Simulation summary

NiSi$_2$Sb (R$\bar{3}$m, No. 166) by r²SCAN+rVV10 → mass density 5.43 g/cm^3, decomposition energy (negative if stable) 59 meV per atom, atomisation energy per atom 4.55 eV atom⁻¹, DOS(E$_F$) 0.20 per eV per atom
Pd$_2$VO$_6$ (P4$_2$/mnm, No. 136) by r2SCAN → volume 10.3 Å³ per atom
ScC3Bi4 (P3m1) by r²SCAN+rVV10 → volume 23.4 Å³ per atom
Bi$_2$SbTe$_5$ (R$\bar{3}$m, No. 166) by r²SCAN+rVV10 (remark: the magnetic order is undecided) → magnetic moment per atom 0.11 μB per atom
Mg$_3$Fe$_9$O$_{16}$ (P2, No. 3) by r²SCAN+U → largest atomic magnetic moment 3.94 μB, saturation magnetization 0.16 T, energy of the lowest non-ferromagnetic order relative to the ferromagnetic state -213 meV per magnetic atom
YMgCu$_4$ (F$\bar{4}$3m, No. 216), (210) slab by r2SCAN → γ$_{surf}$ 1.54 J m⁻²
CrNiSi2 (P21) by r2SCAN → magnetic moment per atom 0.00 μB per atom
Ta$_2$Mn$_3$Fe (Cmcm, No. 63) by r2SCAN → magnetic moment per atom 0.29 μB per atom
Pt$_2$CrO$_7$ (P$\bar{1}$, No. 2) by r²SCAN+rVV10 → volume 10.7 Å³ per atom
Li$_5$N (P6/mmm, No. 191) by r2SCAN → volume 17.4 Å³ per atom
U$_4$Co$_4$GaAl (P4/m, No. 83) by PBEsol → mass density 13.07 g/cm^3, decomposition energy (negative if stable) 110 meV per atom, DOS(E$_F$) 1.22 per eV per atom
CuCrO$_3$ (Im$\bar{3}$, No. 204) by r²SCAN+U → K$_0$ 228 GPa
Cr$_2$GaN MAX phase by r2SCAN → computed bandgap energy 0.00 eV
Sc$_2$OH$_4$ (R3m, No. 160) by r2SCAN → volume 8.2 Å³ per atom
FeO(OH) (Cm, No. 8) by r²SCAN+U+rVV10 → K$_0$ 78 GPa; vs experiment: FeO(OH) (goethite, Pnma): bulk modulus 126 GPa (298 K, second-order Birch-Murnaghan fit, K' fixed at 4, diamond anvil cell XRD)
BiHg$_3$SeS$_3$Br (P6$_3$mc, No. 186) by r2SCAN → r2SCAN-calculated ε$_{inf}$ 7.66